Simulation summary

CuYSi (space group #187), (11-20) surface plane, film 16.3 angstroms in thickness by PBEsol => density of states N(E) averaged over approximately E_F ± 0.2 eV 0.622 states/eV per atom
AsSe2, neutral arsenic vacancy in a sheet, 30-atom host supercell by r²SCAN+D3(BJ)-ATM (remark: doubtful) => net spin magnetisation per cell 0.500 μB, largest on-site spin moment 0.054 μB
Mg4MnPd5 (space group P4/mmm), (110) surface, 4.3 Å film by HSE12s (remark: not the ground state; doubtful) => E_vac − E_F 3.88 eV
ZrHf2N4 (space group #63) by r2SCAN (remark: doubtful: the gap is so narrow that the bands may be inverted) => CBM effective mass 0.36 m0
MoW2Ta (space group #44), (010) surface plane, film 9.0 angstroms in thickness by r²SCAN+SOC (remark: doubtful) => density of states N(E) averaged over approximately E_F ± 0.2 eV 0.595 states/eV per atom
NiRu2GeSi2 (space group #123), (110) surface plane, film 8.4 angstroms in thickness by r2SCAN => γ_surf 1.10 J/m²
ZnNi2PdSc4 (space group #166) by BEEF-vdW => density of states N(E) averaged over approximately E_F ± 0.4 eV 0.783 states/eV per atom
Zr2Ti3Ge4 (space group P21/c) by HSE06 => calculated bandgap 0.00 eV
Ti2Hf3Ge3 (space group #193), tin substituting for germanium, site fraction 1/12 by optB88-vdW => density of states N(E) averaged over approximately E_F ± 0.4 eV 0.572 states/eV per atom
Bi4BaO6Br2 (space group #139), neutral bismuth vacancy (site 2 of 2), 26-atom host supercell by r²SCAN+D3(BJ) => average outward displacement of the defect's nearest neighbors 0.451 Å, maximum host-atom displacement Δr_max 0.639 Å
TaGaBaO5 (space group #15), cadmium substituting for gallium, site fraction 1/4 by r²SCAN0 => calculated largest gap near E_F 3.790 eV, calculated E_LUMO − E_HOMO 1.183 eV, net spin magnetisation per cell 1 μB, largest on-site spin moment 0.410 μB
Ca5ZnO6 (space group C2/m), (010) surface, 14.9 Å film by r²SCAN+D3(BJ) => E_vac − E_CBM 1.07 eV
titanium nitride (space group #189) by r2SCAN => length of lattice vector a 5.100 Å, unit-cell edge length c 2.801 Å, density 4.886 g cm⁻³, nearest-neighbor distance averaged over all atoms 2.036 Å, average distance between Ti and its 3 nearest neighbours 2.070 Å; vs experimental value: TiN (Fm-3m): density 5.39 g/cm³
Hg4Au3AgSe2S2 (space group #1) by PBEsol => density 9.686 g cm⁻³, nearest-neighbor distance averaged over all atoms 2.397 Å, length of lattice vector a 6.249 Å, average distance between S and its 3 nearest neighbours 2.363 Å, average distance between Se and its 3 nearest neighbours 2.479 Å
Sn2BaGe2 (space group #139), (100) surface plane, film 4.9 angstroms in thickness by HSE06 => density of states N(E) averaged over approximately E_F ± 0.2 eV 0.424 states/eV per atom
Pt2AgZn2, (100) film, about 7 Å thick (on the ordered crystal's own axes), with Ni for the outermost Pt by MVS => E_vac − E_F 4.21 eV
Ni4YAs2 (space group #136) by r2SCAN => volume per atom 13.9 Å3/atom
Al4AuPd (space group #123), (101) surface plane, film 3.4 angstroms in thickness by r2SCAN => nearest-neighbor distance averaged over all atoms 2.470 Å, z_max − z_min of the slab's atomic positions 1.197 Å, shortest interatomic distance d_min 2.458 Å
MoTiS2Se2 (space group #156), bromine substituting for sulfur (next to 3 Ti), site fraction 1/8 by rVV10 => substitution energy E_sub -0.17 eV
SrNiGa3 (space group I4mm), neutral Ga vacancy (5-fold site), 25-atom cell, from the pure elements by WC (remark: doubtful: it includes the strain energy of another functional's geometry) => defect formation enthalpy ΔH_f 1.60 eV
ZrNi2Si2 (space group P4/nmm), (100) surface, 7.6 Å film by PET-OMat-S (machine-learned potential) => γ_surf 1.88 J/m²
NiNa2KO2 (space group #139) by r²SCAN-L => largest on-site spin moment 0.778 μB
gallium arsenide (space group #136), (100) surface plane, film 13.8 angstroms in thickness by SCAN+rVV10 (remark: doubtful: it includes the strain energy of another functional's geometry) => γ_surf 0.54 J/m²; vs experimental value: GaAs (F-43m): surface energy 0.76 J/m² (single crystal, (110) face, double cantilever beam)
PbKF2Br (space group #63) by PBEsol => calculated minimum direct energy gap 4.164 eV